Simulation summary

CN adlayer on Si-terminated MnP-type RhSi(011) (b < a < c), surface cell area 1.58 nm²; rev-vdW-DF2 (remark: not checked against measurements; the surface itself rearranges; at best metastable in rev-vdW-DF2); adlayer energy of formation normalized per adsorbate, 11.4 adsorbates per nm², reference gases CH4, NH3 and H2 3.09 eV
an adlayer of atomic Cl on Rh(111), 1.01 nm² cell; optB88-vdW//rev-vdW-DF2 (remark: a forced packing, past saturation); mean formation energy per adsorbate at 12.9 per nm², against Cl2(g) -1.06 eV
surface-bound CHC on the mixed Co/Si-terminated (110) plane of CoSi2, surface cell area 1.21 nm²; r2SCAN+rVV10//rev-vdW-DF2 (remark: not checked against measurements; lies above a mixture of thinner and denser layers in rev-vdW-DF2); average formation energy per adsorbate with respect to CH4 and H2 gases, 7.4 adsorbates/nm² 3.76 eV; average formation energy per adsorbate with respect to CH4 and H2 gases, 8.2 adsorbates/nm² 3.88 eV
SiF/t-WSi2(112), Si-terminated surface, surface cell area 1.24 nm²; optB88-vdW//rev-vdW-DF2 (remark: not checked against measurements; the surface itself rearranges); adlayer energy of formation normalized per adsorbate, 4.8 adsorbates per nm², reference gases HF, SiH4 and H2 -1.37 eV; adlayer energy of formation normalized per adsorbate, 8.0 adsorbates per nm², reference gases HF, SiH4 and H2 -1.34 eV; adlayer energy of formation normalized per adsorbate, 11.3 adsorbates per nm², reference gases HF, SiH4 and H2 -1.20 eV
acetylacetonate adsorbed on Ru(10-11), 1.59 nm² cell, acac: acetylacetonate; r2SCAN+rVV10//rev-vdW-DF2 (remark: not checked against measurements); adlayer energy of formation normalized per adsorbate, 0.6 adsorbates per nm², reference gases CH4, H2O and H2 3.19 eV; adlayer energy of formation normalized per adsorbate, 1.3 adsorbates per nm², reference gases CH4, H2O and H2 3.22 eV; adlayer energy of formation normalized per adsorbate, 1.9 adsorbates per nm², reference gases CH4, H2O and H2 3.24 eV; adlayer energy of formation normalized per adsorbate, 2.5 adsorbates per nm², reference gases CH4, H2O and H2 3.60 eV; adlayer energy of formation normalized per adsorbate, 3.2 adsorbates per nm², reference gases CH4, H2O and H2 3.96 eV; adlayer energy of formation normalized per adsorbate, 3.8 adsorbates per nm², reference gases CH4, H2O and H2 4.39 eV
an adlayer of CH3CH(CH2)CH3 on Al/Rh-terminated RhAl(110), 1.01 nm² cell; rev-vdW-DF2 (remark: not checked against measurements); average formation energy per adsorbate with respect to CH4 and H2 gases, 1.0 adsorbates/nm² 2.28 eV; average formation energy per adsorbate with respect to CH4 and H2 gases, 3.0 adsorbates/nm² 2.22 eV; average formation energy per adsorbate with respect to CH4 and H2 gases, 4.0 adsorbates/nm² 2.21 eV; average formation energy per adsorbate with respect to CH4 and H2 gases, 4.9 adsorbates/nm² 2.52 eV; average formation energy per adsorbate with respect to CH4 and H2 gases, 5.9 adsorbates/nm² 3.06 eV
CH3O on Mo(321), surface cell area 1.11 nm²; rev-vdW-DF2 (remark: a forced packing, past saturation); adlayer energy of formation normalized per adsorbate, 12.6 adsorbates per nm², reference gases CH4, H2O and H2 0.27 eV
NH adlayer on the Si-terminated NiSi2(111) surface, surface cell area 1.15 nm²; r2SCAN+rVV10//rev-vdW-DF2 (remark: not checked against measurements; the surface itself rearranges; at best metastable in rev-vdW-DF2; lies above a mixture of thinner and denser layers in rev-vdW-DF2); average formation energy per adsorbate with respect to NH3 and H2 gases, 11.3 adsorbates/nm² 0.19 eV
N(CH3)2/θ-CuAl2(001), Al-terminated surface, surface cell area 1.46 nm²; optB88-vdW//rev-vdW-DF2 (remark: not checked against measurements; the surface itself rearranges; may be far too high, as forms that rebuild the surface were set aside); adlayer energy of formation normalized per adsorbate, 6.8 adsorbates per nm², reference gases CH4, NH3 and H2 1.57 eV
NH2 adlayer on the Si-terminated Mo3Si(110) surface, surface cell area 1.35 nm²; optB88-vdW//rev-vdW-DF2 (remark: not checked against measurements; the surface itself rearranges; at best metastable in rev-vdW-DF2; a forced packing, past saturation); average formation energy per adsorbate with respect to NH3 and H2 gases, 17.7 adsorbates/nm² 0.26 eV
adlayer of Cp on Si-terminated hexagonal MoSi2(10-11), surface cell area 1.07 nm²; r2SCAN+rVV10//rev-vdW-DF2 (remark: not checked against measurements; the surface itself rearranges); average formation energy per adsorbate with respect to CH4 and H2 gases, 4.7 adsorbates/nm² 6.56 eV
adsorbed layer of I atoms on Ir(111), surface cell area 1.03 nm²; r2SCAN+rVV10//rev-vdW-DF2; mean formation energy per adsorbate at 6.8 per nm², against I2(g) -1.90 eV; mean formation energy per adsorbate at 7.8 per nm², against I2(g) -1.72 eV; mean formation energy per adsorbate at 8.7 per nm², against I2(g) -1.43 eV